Calculated properties

Within DFT-HSE06, Ba2ZnO3 (Immm) is found to have a calculated smallest valence-to-conduction band gap at the same k-point of 2.167 eV. cubic inverse perovskite Ca$_3$GeO (+0.75% strain applied along the [001] axis) was studied in BEEF-vdW (remark: without LO-TO splitting), where its highest phonon wavenumber at q = 0 (without LO–TO splitting) equals 321 cm⁻¹. Within DFT-PBEsol, Pt$_2$CuAl$_5$ (Pm) is found to have an electronic density of states near the Fermi level (within about 0.2 eV) of 0.274 states/eV per atom, a VRH shear modulus G of 48.46 GPa, a Young's modulus (Voigt–Reuss–Hill average) of 129.6 GPa, a Poisson's ratio from the Hill-averaged bulk and shear moduli of 0.337, a polycrystalline P-wave velocity of 4.857 km/s and a transverse wave speed c$_T$ in a polycrystalline solid of 2.409 km/s. Within DFT (LDA), Ti$_2$WNbC$_4$ (P4mm) (remark: doubtful: it includes the strain energy of another functional's geometry) is found to have an E$_f$ of -0.67 eV per atom.